DFT results

formula & symmetry & system & method & remark & result \\
\hline
monoclinic NbWS2Se2 & No. 8 & - & DFT (LDA) & - & density of states within about 0.2 eV of the Fermi level 0.516 states/eV per atom \\
GaAl2N3 & Cm & neutral N vacancy (site 2 of 6), 36-atom cell & DFT (LDA) & doubtful: the moment doesn't fit the electron count, so bands are partly filled on this k-mesh & net spin moment of the cell 0.575 μB; largest spin moment on one atom 0.108 μB \\
trigonal ordered Hf0.25Zr0.75S2 & No. 164 & two-dimensional crystal, 2-layer-thick film & PBE+D3(BJ) & - & electron affinity 5.4 eV \\
tetragonal niobium phosphide & No. 109 & (1 1 0) surface plane, 8.2 Å thick layer & rSCAN & doubtful: it includes the strain energy of another functional's geometry & surface energy 2.3 J/m² \\
Nb3MoCrN5 & P3m1 & S substituting for N (site 3 of 5), 20% S & rev-vdW-DF2 & - & density of states within about 0.4 eV of the Fermi level 0.584 states/eV per atom \\
rhombohedral Cd3Zn2S3Se2 & No. 160 & - & Stillinger-Weber (force field) & without LO-TO splitting & highest zone-center phonon 425 cm⁻¹ \\
rhombohedral lead(II) bromide & No. 166 & two-dimensional crystal, 1 monolayer & r2SCAN+rVV10 & - & electron affinity 4.1 eV \\
orthorhombic BaSrTe4O12 & No. 38 & - & DFT-PBEsol & - & hole mass (harmonic mean over directions) 2.307 m_e; highest zone-centre vibration of the computed cell 777.2 cm⁻¹ \\
yttrium orthoaluminate & - & (11-20) surface slab, around 8 Å in thickness, indices relative to the ordered structure's axes & DFT-r2SCAN & - & calculated smallest direct gap 4.636 eV \\
Zn2SSe & P63mc & (10-10) surface, 16.8 Å film & DFT (LDA) & - & electron affinity 4.3 eV \\
zincblende Si0.5Ge0.5 & - & (1 1 0) surface plane, H-terminated 9.9 Å slab & DFT-PBE & - & distance between the film's outermost nuclei other than H 7.866 Å; shortest distance between two atoms other than H 2.410 Å \\
rocksalt sodium chloride & - & (0 0 1) surface plane, 5.6 Å thick layer & DFT-r2SCAN & doubtful & mean distance to the nearest neighbour 2.751 Å; shortest distance between two atoms 2.751 Å \\